First-principles data

Crystal  Space group  System  Theory  Remark  Isotropic ¹¹⁵In hyperfine coupling a [MHz]  Axial ¹¹⁵In hyperfine coupling b (A∥ = a + 2b) [MHz]
indium gallium zinc oxide  P2/m  sulfur atom occupying an oxygen lattice site (S_{O}), Ga and Zn ordered in rows, charge +1, spin 1/2, on the O site with 2 Ga and 2 Zn at a mean 2.03 Å, about Cs symmetry, nucleus: In with 6 O at 2.12 to 2.26 Å, 3.38 Å from the atom with the most spin  PBEsol on HSE06 geometries  this charge is never the stable one; the isotropic part lacks core polarization  -13.7  -0.26
bixbyite indium sesquioxide  Ia-3  silicon–oxygen complex (Si_{In}–O_{i}), charge 0, spin 1/2, on the In site with 6 O at a mean 2.19 Å, about C1 symmetry, nucleus: In with 6 O at 2.07 to 2.28 Å, 2.07 Å from the atom with the most spin  DD-PBE0 on HSE06 geometries  this charge is never the stable one; the isotropic part lacks core polarization  -98.7  -2.39
c-elemental silicon  -  gallium–indium complex (Ga_{Si}–In_{Si}), charge -1, spin 1/2, about C3v symmetry, nucleus: In with 3 Si at 2.52 Å and 1 Ga at 2.68 Å, part of the defect, 2.68 Å from the atom with the most spin  HSE06  the isotropic part lacks core polarization  110  132
monoclinic HfO2  P21/c  In on Hf's site next to a vacancy of O, charge -2, spin 1/2, on the O site with 3 Hf at a mean 2.08 Å, about C1 symmetry, nucleus: In with 3 O at 2.17 to 2.36 Å, part of the defect, 3.06 Å from the atom with the most spin  DD-PBE0 on HSE06 geometries  the isotropic part lacks core polarization  -307  16.6
zinc-blende indium monophosphide  -  phosphorus interstitial (P_{i}), charge +2, spin 1/2, about C3v symmetry, nucleus: In with 4 P at 2.55 to 2.57 Å, 5.76 Å from the atom with the most spin  r²SCAN on HSE06 geometries  this charge is never the stable one; the isotropic part lacks core polarization; in a test radical the isotropic part was over 25% off the all-electron value  34.8  6.36